{"compound": "TiMnPd6", "space_group": "P4/mmm", "method": "LDA", "remark": "without LO-TO splitting", "highest Γ-point phonon frequency [cm-1]": 233}
{"compound": "CoFe2Ni5", "space_group": "Cmmm", "method": "MEAM (force field)", "wavenumber of the lowest-lying optical phonon at the Brillouin zone centre (negative if imaginary) [cm-1]": 123.5}
{"compound": "CrTiN2", "space_group": "Cm", "method": "MACE-MPA-0 (machine-learned potential)", "mean atomic volume [Å³ per atom]": 8.9}
{"compound": "CrMoIr2", "space_group": "P2/m", "method": "OFR2", "electronic density of states near the Fermi level (within about 0.2 eV) [states/eV per atom]": 0.805}
{"compound": "C11H6ClO3P", "space_group": "P-1", "system": "under 1.5 GPa", "method": "r2SCAN+D3(BJ)", "wavenumber of the lowest-lying optical phonon at the Brillouin zone centre (negative if imaginary) [cm-1]": 45.44}
{"compound": "InGa2Al3As6", "space_group": "P3m1", "system": "-0.8% [11-20] uniaxial strain", "method": "r2SCAN+D3(BJ)", "effective mass of electrons [m₀]": 0.16}
{"compound": "PbZn3Se2Te2", "space_group": "Pmm2", "method": "PBEsol", "wavenumber of the lowest-lying optical phonon at the Brillouin zone centre (negative if imaginary) [cm-1]": 10.51}
{"compound": "KNbO3", "space_group": "Amm2", "system": "+3% [001]/[100] shear strain", "method": "HSE06", "remark": "doubtful: the cells may differ in a second way, such as a distortion that only some of them made, so their differences needn't come from the stated change", "effective mass of electrons [m₀]": 0.56}
{"compound": "antifluorite Mg2C", "system": "+2% [111] uniaxial strain", "method": "PBEsol+D3(BJ)", "strain-induced change in total energy [meV per atom]": 2.357, "uniaxial stress (tension positive) [GPa]": 2.935}
{"compound": "BaMoWO6", "space_group": "P-31m", "method": "MVS", "electronic density of states near the Fermi level (within about 0.4 eV) [states/eV per atom]": 0.452, "largest on-site spin moment [μB]": 1.166}
{"compound": "Rh4AuSn3", "space_group": "P4/mmm", "method": "BEEF-vdW", "electronic density of states near the Fermi level (within about 0.2 eV) [states/eV per atom]": 0.452}
{"compound": "Hf3Te2Se", "space_group": "R32", "method": "LDA", "mean atomic volume [Å³ per atom]": 20.9}
{"compound": "Sc4PtNi2Sn", "space_group": "R-3m", "method": "r²SCAN", "c33 [GPa]": 174.0, "c44 [GPa]": 31.28, "ν_H": 0.375, "longitudinal sound speed in the polycrystalline material [km/s]": 4.646, "S-wave velocity of the polycrystalline material [km/s]": 2.078, "θ_D from the mean sound velocity [K]": 266.9}
{"compound": "ZrTiSe2Te2", "space_group": "P3m1", "system": "under 1.5 GPa", "method": "HSE06", "electronic density of states near the Fermi level (within about 0.2 eV) [states/eV per atom]": 0.157}
{"compound": "ErCuO3", "space_group": "R-3c", "method": "PBEsol", "remark": "not the ground state", "formation enthalpy [eV per atom]": -1.93}
{"compound": "Re2Se3Te", "space_group": "P-6m2", "method": "TASK", "magnetic moment [μB per atom]": 0.31}
{"compound": "TaW7", "space_group": "P4/mmm", "method": "PBEsol", "formation enthalpy [eV per atom]": -0.06}
{"compound": "Mg4HgTe5", "space_group": "R-3m", "method": "r²SCAN", "reflectivity R(λ = 589 nm) [%]": 35.32, "real refractive index (589 nm)": 3.721, "optical extinction coefficient at a wavelength of 589 nm": 0.851, "real refractive index (193 nm)": 1.643, "optical extinction coefficient at a wavelength of 193 nm": 2.491}
{"compound": "NaCrHfTe4", "space_group": "Cm", "system": "in the ferromagnetic phase", "method": "PBEsol", "formation enthalpy [eV per atom]": -0.58}
{"compound": "LaCe2Sn3Bi6", "space_group": "C2/m", "system": "+3% [010] uniaxial strain", "method": "r²SCAN", "a-axis length [angstrom]": 11.59, "unit-cell parameter b [angstrom]": 7.308, "unit cell dimension c [angstrom]": 8.383, "density [g/cm^3]": 9.523, "⟨d_NN⟩ [angstrom]": 3.366, "min. La–1NN distance [angstrom]": 3.425}
{"compound": "In2PAs", "space_group": "P-4m2", "method": "optB88-vdW", "mean atomic volume [Å³ per atom]": 28.4}
{"compound": "Sr3FeBi2O9", "space_group": "P-3m1", "method": "PBEsol", "wavenumber of the lowest-lying optical phonon at the Brillouin zone centre (negative if imaginary) [cm-1]": -150.7}
{"compound": "In3Al3P2As4", "space_group": "P3m1", "system": "+1.5% biaxial strain in the (0001) plane", "method": "HSE06", "calculated band gap E_g [eV]": 1.32}
{"compound": "Ga6P3AsSb2", "space_group": "P3m1", "method": "HSE06", "effective mass of electrons [m₀]": 0.10}
{"compound": "Ta4VWMn2", "space_group": "P4/mmm", "system": "(001) biaxial strain, ε = +1%", "method": "PBEsol", "electronic density of states near the Fermi level (within about 0.2 eV) [states/eV per atom]": 0.672, "strain-induced change in total energy [meV per atom]": 3.876, "average of the two in-plane principal stresses (tension taken as positive) [GPa]": 4.177}
{"compound": "VWO5", "space_group": "Cm", "method": "PET-OMat-S (machine-learned potential)", "remark": "without LO-TO splitting", "highest Γ-point phonon frequency [cm-1]": 858}
{"compound": "TaNbW2", "space_group": "Pmmm", "system": "(001) biaxial strain, ε = +3%", "method": "r²SCAN", "mean atomic volume [Å³ per atom]": 17.2}
{"compound": "BaAl4", "space_group": "I4/mmm", "system": "(001) biaxial strain, ε = -0.75%", "method": "PBEsol", "calculated band gap E_g [eV]": 0.00}
{"compound": "C10H8N2O2Se", "space_group": "P-1", "method": "r2SCAN+D3(BJ)", "mean atomic volume [Å³ per atom]": 10.1}
{"compound": "TlAs2", "space_group": "P6/mmm", "method": "PBEsol", "mean atomic volume [Å³ per atom]": 21.9}
{"compound": "TaNbB4", "space_group": "Cmmm", "method": "LDA", "remark": "doubtful: it includes the strain energy of another functional's geometry", "formation enthalpy [eV per atom]": -0.76}
{"compound": "PtS2F2", "space_group": "C2/m", "system": "under 3 GPa", "method": "r2SCAN+rVV10", "distance from platinum to the furthest atom in its first coordination sphere [angstrom]": 2.019, "relative volume variation [%]": -8.967}